## GeZrO4 [No. 115]
PBE results
remark: doubtful
hole effective mass (harmonic mean over directions): 1.616 m₀

## ordered Si2.5Ge0.5C2 [No. 82]
PBEsol results
hole effective mass (harmonic mean over directions): 0.628 m₀

## 2H-carborundum [No. 186], uniaxial strain ε = -1% along [0001]
WC results
hole effective mass (harmonic mean over directions): 0.615 m₀
strain energy: 1.798 meV per atom
longitudinal stress in uniaxial tension (+) or compression (−): -5.424 GPa
lab value: unstrained SiC (phase not stated): hole mass = 1 m_e

## ordered Cs0.5K0.5GeBr3 [No. 6], uniaxial strain ε = -1% along [100]
r2SCAN results
remark: doubtful
hole effective mass (harmonic mean over directions): 2.390 m₀

## calcium zinc oxide (CaZn2O3) [No. 156]
PBEsol results
hole effective mass (harmonic mean over directions): 1.026 m₀

## ordered Ga0.5Al0.5BN2 [No. 8], biaxially strained by -2% in the (100) plane
LDA results
hole effective mass (harmonic mean over directions): 0.752 m₀

## magnesium hafnium oxide (Mg3Hf2O7) [No. 36]
LAK results
remark: doubtful
hole effective mass (harmonic mean over directions): 1.111 m₀

## GaAl4As5 [Cm]
PBEsol results
hole effective mass (harmonic mean over directions): 0.202 m₀

## cubic barium zirconium oxide, uniaxial strain ε = -1.2% along [111]
LDA results
hole effective mass (harmonic mean over directions): 1.198 m₀
strain energy: 1.557 meV per atom
longitudinal stress in uniaxial tension (+) or compression (−): -2.778 GPa

## ordered Sn0.1Si0.4Ge0.5 [No. 82], uniaxial strain ε = +1% along [100]
GLLB-SC results
hole effective mass (harmonic mean over directions): 0.151 m₀

## chalcopyrite-type LiPN2
optB88-vdW results
hole effective mass (harmonic mean over directions): 1.272 m₀

## titanium ruthenium oxide (TiRuO3) [No. 161]
r2SCAN results
hole effective mass (harmonic mean over directions): 1.104 m₀